Computed values

Task: estimate the ωB97M-V//r2SCAN+rVV10 result for F₂ on pristine rutile-type SnO₂(110) (coverage 0.78 per nm², reacted: split into 2 × F (on Sn), 1 F-F bond opened) (remark: not checked against measurements; depends on the slab's thickness).
Answer: reactive adsorption energy relative to the gas-phase molecule (negative = exothermic) -4.39 eV

Task: estimate the ωB97M-V//r2SCAN+rVV10 result for atomic N on the H-terminated Ge(111) surface, with every outermost Ge atom capped by one H (coverage 0.80 per nm², reacted: NH (with H from the surface, on Ge)) (remark: not checked against measurements; other products may be lower).
Answer: reactive adsorption energy relative to the gas-phase molecule (negative = exothermic) -3.37 eV

Task: estimate the rev-vdW-DF2//r2SCAN+rVV10 result for WF₆ on β-Si₃N₄(0001) with 6.0 Cl and 6.0 NH per nm² (coverage 0.67 per nm², reacted: split into WF5Cl (with Cl from the surface, unbound) and F (on Si), 1 W-F bond opened) (remark: not checked against measurements; other products may be lower).
Answer: reactive adsorption energy relative to the gas-phase molecule (negative = exothermic) -0.57 eV

Q: What does rev-vdW-DF2//r2SCAN+rVV10 give for Hf(NMe2)4 adsorbed on GaN(10-10), with one OH on each top Ga and one H on each top N (coverage 1.01 per nm², reacted: split into HfC6H18N3 (on O) and C2H7N (with H from the surface, unbound), 1 Hf-N bond opened) (remark: not checked against measurements; other products may be lower)?
A: The reactive adsorption energy relative to the gas-phase molecule (negative = exothermic) is -1.92 eV.

Task: estimate the ωB97M-V//r2SCAN+rVV10 result for SiMe2Cl2 adsorbed on bare monoclinic HfO2(-111) (coverage 0.76 per nm², reacted: split into SiC2H6Cl (on Hf and O) and Cl (on Hf), 1 Si-Cl bond opened) (remark: not checked against measurements; other products may be lower).
Answer: reactive adsorption energy relative to the gas-phase molecule (negative = exothermic) -3.04 eV